clean (110) surface of tungsten, surface W atom (bonded to 10 W, and to Cl of the adsorbate; level with the adsorbate-free surface's top heavy atom; one of 6 alike) beside reacted SOCl2 (split into S (on W), O (on W) and 2 × Cl (on W)), coverage 0.88 × 10¹⁴ cm⁻² | r²SCAN ΔSCF on r²SCAN+rVV10 geometries (remark: its lab check passed, but had no case like this; other products may be lower) | binding energy of the W 4f7/2 photoemission line (zero at the Fermi level, calibrated using one measured line) 31.21 eV | W 4f7/2 binding energy shift relative to the substrate peak -0.18 eV | initial-state term of ΔE$_B$(W 4f7/2) relative to the substrate line 0.01 eV | W 4f7/2 final-state shift vs. the substrate line -0.19 eV
Ta(NMe2)5 adsorbed on hydroxylated hexagonal La2O3(0001), with 10.0 OH per nm², intact molecule, surface coverage 0.83 nm^-2 | r²SCAN+rVV10 (remark: not checked against measurements; one of several forms of this termination; the surface is metastable, as it has a lower form; a bond of the surface opens) | adsorption energy, negative when adsorption is favourable -1.39 eV
m-ZrO$_2$, S$_\text{O}$ defect, charge +1, spin 1/2, on the O site with 3 Zr at a mean 2.09 Å, about C1 symmetry, nucleus: O with 3 Zr at 2.07 to 2.17 Å, 3.03 Å from the atom with the most spin | r²SCAN on HSE06 geometries (remark: this charge is never the stable one) | ¹⁷O quadrupole coupling constant 1.42 MHz | net spin within the atom's Voronoi cell 0.027 electrons
Mo (Im-3m), foreign Au atom on the (110) crystal face, Au atom adsorbed at the step, Au–Au spacing 8.1 Å along it, steps running along [1-11] between 11.5 Å terraces on non-reconstructed vicinal (5 4 -1) | PBEsol | height h above the ideal (unrelaxed) step edge -0.09 Å | signed horizontal distance from the ideal, unrelaxed step edge (downhill positive) 2.47 Å | nearest Au–Mo separation 2.64 Å
reaction 1/2 [Al(N(CH3)2)3]2(g) + 1/3 [CuCl]3(g) → Cu(s) + Al(N(CH3)2)2Cl(g) + 1/2 HN(CH3)2(g) + 1/2 CH3NCH2(g) | ωB97M(2) with measured sublimation enthalpies (remark: the same calculation in ωB97M-V missed its lab check) | enthalpy of reaction at 298 K 0.83 eV
alpha-Al$_2$O$_3$ (R-3c), (Hf$_\text{Al}$–Hf$_\text{Al}$) defect complex, charge -1, spin 1/2, about Ci symmetry, nucleus: Al with 6 O at 1.74 to 2.05 Å, 3.34 Å from the atom with the most spin, mean of 2 alike | r²SCAN on HSE06 geometries | quadrupole coupling constant C$_Q$(²⁷Al) -9.78 MHz | net spin within the atom's Voronoi cell 0.004 electrons
free-standing BiOCl monolayer with an H adatom | rev-vdW-DF2 (remark: the same atoms are lower as another defect; such values missed their lab check) | trap level E$_t$ − E$_v$ (0/-1) 1.47 eV | trap depth E$_c$ − E$_t$ (0/-1) 1.28 eV | position of the 0/-1 defect transition level relative to E$_{vac}$ -6.19 eV
zinc-blende GaSb (F-43m), Sn on Sb's site, charge -1, no free-carrier scattering, 1e20 defects/cm³, 300 K, relaxation-time approximation | r²SCAN + T-matrix and Boltzmann transport (remark: this method missed its lab check on dopants that give free carriers; the defect's scattering is probably a little low) | phonon frequency at 50% thermal conductivity accumulation 1.1 THz | phonon mean free path (MFP) at which cumulative κ reaches 50% of the total 610 nm
a-In–Ga–Zn–O with cation ratio In:Ga:Zn = 2:1:3, Zn atom (bonded to 4 O; 2.46 Å from the defect) at interstitial H (charge -1; as H on metal; nearest metals Zn at 1.6 Å, In at 1.9 Å, Zn at 2.4 Å, Zn at 2.5 Å and Ga at 2.9 Å) | HSE06 on r²SCAN geometries (remark: such values missed their lab check; a learned potential made the glass; usually not the lowest form at this charge) | zinc-67 quadrupolar coupling C_Q 14.2 MHz
bare (0001) surface of α-quartz SiO$_2$, capped by siloxane (Si–O–Si) bridges, etch step (*O)2SiF2 + HF(g) + H2O(g) → (*O)SiF3 + *OH + H2O(g) (HF breaking the Si-O back bond, with H2O as the proton's relay; once the site has reacted with 2 HF), 1.44 nm² supercell | HSE06-D3(BJ)//r²SCAN+rVV10 with a CCSD(T) cluster correction (remark: not checked against measurements; a better way to the gas may need less) | E$_{des}$ of the gaseous product 0.54 eV
EtSH adsorbed on zinc-blende ZnS(110), with one H2S for each top Zn, a third of them split into SH and H, coverage 0.82 per nm², reacted: its S on 1 Zn, H2S came loose from the slab, and in the surface 1 S-Zn bond opened | r²SCAN+rVV10 (remark: not checked against measurements; other products may be lower) | ΔE$_{ads}$, reactive, from the gas phase (exothermic < 0) -0.52 eV
aqueous [CuF3(H2O)3], octahedral, triplet | B3LYP-D4/C-PCM with no outer waters | bond distance d(O–H) for the H with the most positive atomic charge 0.974 Å | E$_{ZPE}$ 211.7 kJ mol⁻¹ | coordination number of Cu 6
gas-phase ion-pair formation e⁻ + SiF3(iPr-amd) → SiF2(iPr-amd)⁺ + F⁻ + e⁻, iPr-amd: N,N'-diisopropylacetamidinato | r²SCAN-D4//ωB97X-D3(BJ) (remark: not checked against measurements) | thermodynamic threshold (T = 0 K) 8.14 eV
an adatom of Cl on the Se face on free-standing monolayer MoSSe (Janus 2H) | HSE06 (remark: not checked against measurements) | formation energy for charge state q = 0, with Cl$_2$ gas as the source 0.63 eV
Ru (P6$_3$/mmc), foreign Mn atom on the (0001) crystal face, (01-19) vicinal, no reconstruction, terraces averaging 10.5 Å in width separated by alternating A- and B-type steps, for the close-packed A-step with a square microfacet, coverage of one Mn per 8.1 Å of step, with respect to Mn replacing a first-layer Ru atom in the middle of the terrace | r²SCAN+rVV10 on rescaled PBEsol geometries (remark: not checked against measurements; a single point with large forces left, so relaxing it would change the energy; the sites may be in unlike magnetic states; this functional magnetizes the slab) | relative energy of the solute on a step-edge Ru lattice site -0.31 eV | site energy for substitution of a top-layer Ru atom at the foot of the step 0.20 eV | site energy as a step-attached adatom (extra Ru atom referenced to the bulk) -0.31 eV | site energy of the solute adsorbed on the terrace, with a bulk reservoir for the extra ruthenium atom 0.66 eV
gaseous SeO(OH)2, name: dihydroxooxoselenium | binary-encounter-Bethe (BEB) theory on G0W0 levels//ωB97X-D3(BJ) (remark: this method missed its lab check) | maximum total electron-impact ionization cross section 8.91 Å²